Simulation summary

Calculations on Au2(SO4)3 in Cc (start: HSE06) with G0W0@HSE06 (with r²SCAN's spin-orbit coupling added) yield a spin-orbit-corrected minimum direct gap from HSE06-based G₀W₀ of 4.34 eV and a smallest vertical gap relative to the band gap E_g, both from HSE06-based G₀W₀ with spin-orbit effects included of 0.01 eV.